[r2SCAN+rVV10] bare, unpassivated (001) surface of the monoclinic polymorph of ZrO2, C atom (in C2H5S; bonded to 2 H, C and S) of reacted EtSH (split into C2H5S (on Zr) and H (on O)), coverage 0.93 × 10¹⁴ cm⁻² (remark: the surface is metastable, as it has a lower form; other products may be lower): d(C–H) = 1.09 Å, internuclear distance of the carbon-carbon bond = 1.52 Å, d(C–S) = 1.83 Å, height along the surface normal, measured from the adsorbate-free slab's topmost heavy atom = 1.9 Å
[r2SCAN+rVV10] clean W(110) surface, C atom (bonded to H and 2 C, and to 2 W of the surface) of intact adsorbed tricarbonyl(1,3-cyclohexadiene)ruthenium, coverage 0.88 × 10¹⁴ cm⁻² (remark: partly dissociated, with a bond stretched by over 18%): d(C–H) = 1.14 Å, d_min(C–C) = 1.46 Å, longest C–C bond = 1.50 Å, length of the shortest bond from carbon to surface tungsten = 2.22 Å, C-W bond length to surface (max) = 2.51 Å, height along the surface normal, measured from the adsorbate-free slab's topmost heavy atom = 2.0 Å
[r2SCAN+rVV10] clean Co(0001) surface, C atom (in CH3; bonded to 3 H, and to 3 Co of the surface) of reacted ZnMe2 (split into CH3Zn (on Co) and CH3 (on Co)), coverage 1.19 × 10¹⁴ cm⁻² (remark: other products may be lower): d(C–H) = 1.11 Å, length of the shortest bond from carbon to surface cobalt = 2.15 Å, C-Co bond length to surface (max) = 2.17 Å, height along the surface normal, measured from the adsorbate-free slab's topmost heavy atom = 1.7 Å
[r2SCAN+rVV10] clean Ir(111) surface, C atom (bonded to H and 2 C; one of 2 alike) of intact adsorbed (1,5-cyclooctadiene)(ethylcyclopentadienyl)iridium, coverage 0.63 × 10¹⁴ cm⁻² (remark: partly dissociated, with a bond stretched by over 18%): d(C–H) = 1.08 Å, d_min(C–C) = 1.37 Å, longest C–C bond = 1.43 Å, height along the surface normal, measured from the adsorbate-free slab's topmost heavy atom = 5.2 Å
[r2SCAN+rVV10] a-Ta2O5 with OH coverage of 4.7 nm⁻², C atom (in C4H14N2OZr; bonded to 3 H and N; one of 4 alike) of the adsorbed product of the step O-Zr(NMe2)3* + H2O → O-Zr(NMe2)2(OH)* + HNMe2 (earlier: Zr(NMe2)4 binds at O-H and loses NMe2 as HNMe2), coverage 0.79 × 10¹⁴ cm⁻² (remark: one small patch, and a learned potential made the glass; the surface is metastable, as it has a lower form; one NMe2 had taken a further hydrogen beforehand, which the equation doesn't show; the product may have lower forms): d(C–H) = 1.09 Å, d(C–N) = 1.48 Å, height along the surface normal, measured from the adsorbate-free slab's topmost heavy atom = 0.2 Å
[r2SCAN+rVV10] hydroxyl-terminated monoclinic HfO2 (-111) (terminal OH: 2.3 nm⁻², bridging OH: 2.3 nm⁻², H2O: 2.3 nm⁻²), C atom (bonded to 3 H and C) of intact adsorbed acetic acid, coverage 0.76 × 10¹⁴ cm⁻² (remark: at best metastable, as a reacted form is lower): d(C–H) = 1.09 Å, internuclear distance of the carbon-carbon bond = 1.49 Å, height along the surface normal, measured from the adsorbate-free slab's topmost heavy atom = 2.5 Å
[r2SCAN+rVV10] a-Al2O3 with OH coverage of 7.2 nm⁻², C atom (bonded to 3 H and C; one of 6 alike) of intact adsorbed Mo(NtBu)2(NMe2)2, coverage 0.45 × 10¹⁴ cm⁻² (remark: one small patch, and a learned potential made the glass; the surface is metastable, as it has a lower form; at best metastable, as a reacted form is lower; a bond of the surface opens): d(C–H) = 1.09 Å, internuclear distance of the carbon-carbon bond = 1.53 Å, height along the surface normal, measured from the adsorbate-free slab's topmost heavy atom = 3.6 Å
[r2SCAN+rVV10] siloxane-bridged α-quartz SiO2(0001), bare, C atom (in C3H9Si; bonded to 3 H and Si; one of 3 alike) of the adsorbed product of the step SiMe3(NMe2) → SiMe3* + NMe2*, coverage 0.70 × 10¹⁴ cm⁻² (remark: the product may have lower forms): d(C–H) = 1.09 Å, d(C–Si) = 1.86 Å, height along the surface normal, measured from the adsorbate-free slab's topmost heavy atom = 2.8 Å